DFT-PBEsol gives a Co1 Cu8(001) slab (I4/mmm) (5.3 Å slab) (remark: doubtful) an average DOS within approximately ±0.2 eV of the Fermi level of 0.669 states/eV per atom. DFT-r2SCAN gives Mg5IrPd4 (P4/mmm) an average DOS within approximately ±0.2 eV of the Fermi level of 0.282 states/eV per atom. r2SCAN+SOC predicts that a Ru6 Sb1 Ti5(001) slab (Immm) (6.5 Å slab) has an average DOS within approximately ±0.2 eV of the Fermi level of 0.708 states/eV per atom. r2SCAN+SOC gives an Al8 Mo2 W1(100) slab (C2/m) (13.5 Å slab) an average DOS within approximately ±0.2 eV of the Fermi level of 0.425 states/eV per atom. r2SCAN+D3(BJ) gives a 2D sheet of ruthenium monosulfide (RuS) (P4/nmm) (1-layer slab) an average DOS within approximately ±0.2 eV of the Fermi level of 0.263 states/eV per atom. DFT-HSE06 predicts that an Al3 Cu1 Ru2(100) slab (P4/nmm) (10.6 Å slab) (remark: doubtful) has an average DOS within approximately ±0.2 eV of the Fermi level of 0.284 states/eV per atom. DFT-PBEsol gives a thin (010)-oriented layer of Ca3 Cu1 Pd1 (about 8 Å thick, orientation given in the ordered crystal's axes, with barium in place of the outermost calcium) an average DOS within approximately ±0.2 eV of the Fermi level of 0.577 states/eV per atom. r2SCAN+SOC gives a Bi1 Sb3 Te6(100) slab (Imm2) (4.3 Å slab) (remark: doubtful) an average DOS within approximately ±0.2 eV of the Fermi level of 0.316 states/eV per atom. DFT-PBEsol predicts that the (0001) surface of Cu3In2 (P-3m1) (5.4 Å film) (remark: doubtful) has an average DOS within approximately ±0.2 eV of the Fermi level of 0.433 states/eV per atom. DFT-PBEsol gives a S2 Sc3 Se1(001) slab (Immm) (5.6 Å slab) an average DOS within approximately ±0.2 eV of the Fermi level of 0.814 states/eV per atom. optB88-vdW gives a Cu2 Pd2 Sn1(001) slab (C2/m) (13.6 Å slab) an average DOS within approximately ±0.2 eV of the Fermi level of 0.406 states/eV per atom. DFT-PBEsol predicts that a Eu1 Ir1 Sn2(010) slab (Cmcm) (5.5 Å slab) (remark: doubtful) has an average DOS within approximately ±0.2 eV of the Fermi level of 1.460 states/eV per atom. DFT-HSE06 predicts that a P2 Ru1 Sc6(10-10) slab (P-62m) (6.2 Å slab) has an average DOS within approximately ±0.2 eV of the Fermi level of 0.753 states/eV per atom. DFT-r2SCAN gives the (001) surface of TaAsTe (Immm) (19.3 Å film) an average DOS within approximately ±0.2 eV of the Fermi level of 0.530 states/eV per atom. DFT (LDA) predicts that a C5 Nb2 Ti3(100) slab (C2/m) (17.8 Å slab) has an average DOS within approximately ±0.2 eV of the Fermi level of 0.328 states/eV per atom. DFT-HSE06 gives a Sc6 Si1 Zn5(010) slab (Cmmm) (14.0 Å slab) an average DOS within approximately ±0.2 eV of the Fermi level of 0.651 states/eV per atom.